When ScInO3 (P2/m) is calculated with GAM, the m_e* is 0.54 mₑ.
We ran r2SCAN+rVV10 on SbAlO3 (Cm) (in the SbGaO3 lattice) and found that its m_e* is 0.45 mₑ.
We ran r2SCAN on LuCoAl4 (Cmcm) and found that its calculated energy gap is 0.00 eV.
When BaYFe2O5 (P4/mmm) is calculated with OFR2 (remark: not the ground state), the net magnetization is 0.90 Bohr magnetons per atom.
When C6H4N2Se (P2_1/c) is calculated with rev-vdW-DF2 (remark: doubtful), the directionally averaged hole effective mass (harmonic mean) is 3.685 mₑ.
When WCu8 (I4/mmm) (in the WIr8 lattice) is calculated with r2SCAN, the density of states within about 0.2 eV of the Fermi energy is 0.694 states/eV per atom.
We ran HSE06 on Mg4Hg4S7Se (P3m1) and found that its m_e* is 0.16 mₑ.
When Ti2Pt3S6Se4 (P3m1) is calculated with r2SCAN+D3(BJ), the density of states within about 0.4 eV of the Fermi energy is 0.226 states/eV per atom.
When Ti2Sn (P6_3/mmc) (ε_biax = +1.2% in the (10-10) plane) is calculated with PBEsol, the density of states within about 0.2 eV of the Fermi energy is 0.640 states/eV per atom, the ΔE vs. the undeformed cell is 3.649 meV per atom and the average in-plane normal stress (+ tensile, − compressive) is 2.686 GPa.
We ran MS0 on CdHg2Zn2Se5 (R3m) (remark: doubtful: it includes the strain energy of another functional's geometry) and found that its formation energy is -0.46 eV atom⁻¹.
When Mn6S4SeTe (Cm) is calculated with SOGGA (remark: not the ground state), the density of states within about 0.4 eV of the Fermi energy is 0.426 states/eV per atom, the spin polarisation in the vicinity of the Fermi level is -59.94 % and the maximum local spin moment is 4.396 μ_B.
When MgV2ZrO6 (R3) (FM ordering) is calculated with r2SCAN, the atomic volume is 10.8 Å³ per atom.
We ran HSE06 on KCN (R3m) (20 GPa) and found that its atomic volume is 13.2 Å³ per atom.
We ran PBEsol+SOC on CoTi3Cu4 (P4mm) (in the CoNi3Cu4 lattice) and found that its density of states within about 0.2 eV of the Fermi energy is 0.961 states/eV per atom.
When Ti4S6TeSe (P1) (on the lattice of Mo4S6TeSe) is calculated with r2SCAN+D3(BJ), the ⟨d_NN⟩ is 2.405 Å and the Ti-site bond length averaged over the 6 nearest neighbours is 2.456 Å.
When BaSn2O3 (C2/c) (2 GPa) is calculated with evGW0@PBEsol, the calculated energy gap is 2.07 eV.
We ran r2SCAN on ScZr2NbC4 (P2/m) and found that its density of states within about 0.4 eV of the Fermi energy is 0.157 states/eV per atom.
When VNiSi (Pnma) (ε_biax = -2% in the (010) plane) is calculated with rMS-RPBEl, the density of states within about 0.4 eV of the Fermi energy is 0.755 states/eV per atom.
We ran r2SCAN on Fe2CoB2 (Immm) and found that its net magnetization is 1.04 Bohr magnetons per atom.
We ran PBEsol on Nb5Cu3 (P4/mmm) (in the Zr5Cu3 lattice) and found that its density of states within about 0.2 eV of the Fermi energy is 1.369 states/eV per atom.
When Pb5SnSe6 (P-3m1) is calculated with PBEsol (remark: doubtful: it includes the strain energy of another functional's geometry), the formation energy is -0.58 eV atom⁻¹.
When Y5Ti3N8 (R-3m) is calculated with PBEsol, the density of states within about 0.4 eV of the Fermi energy is 0.268 states/eV per atom, the modulus of rigidity (Hill average) is 149.1 GPa, the E_VRH is 360.9 GPa, the C11 is 391.9 GPa, the C12 is 105.6 GPa and the C13 is 116.3 GPa.
We ran PBEsol on PtCu3 (Pm-3m) (+3% uniaxial strain along [110], other dimensions held) and found that its calculated energy gap is 0.00 eV. Experiment gives unstrained PtCu3 (ordered L1_2, Pm-3m) a band gap of 0 eV (metallic, no gap).
We ran PBEsol+DMFT on FeNi2B (Pnma) (ε_biax = +1% in the (001) plane) and found that its maximum long-time d-shell magnetic moment in the paramagnetic phase is 1.823 μ_B and its maximum instantaneous local moment of a d shell is 2.340 μ_B.
When CoPt3GeSi3 (Pm) (ε_biax = -1.6% in the (010) plane) is calculated with r2SCAN, the atomic volume is 14.3 Å³ per atom.
When Hf4GaS8 (F-43m) is calculated with BLYP (remark: without LO-TO splitting), the highest phonon wavenumber at q = 0 (without LO–TO splitting) is 311 cm^-1.
When Zr3TiC2Pb2 (P3m1) is calculated with WC, the atomic volume is 17.6 Å³ per atom.
We ran SevenNet-l3i5 (machine-learned potential) on ZrNiAl-type ErAgSn and found that its formation energy is -0.56 eV atom⁻¹.
We ran PET-OMat-S (machine-learned potential) on Zn2SbTi3O8 (R-3m) and found that its atomic volume is 12.0 Å³ per atom.
We ran r2SCAN on MnCrF6 (R-3) (remark: doubtful) and found that its formation energy is -2.92 eV atom⁻¹.
When Fe3Co2Ni5 (P3m1) is calculated with mBEEF (remark: doubtful: it includes the strain energy of another functional's geometry), the formation energy is 0.01 eV atom⁻¹.
When VPd5As (P4/mmm) is calculated with PET-OMat-S (machine-learned potential), the bulk modulus B_0 is 151 GPa.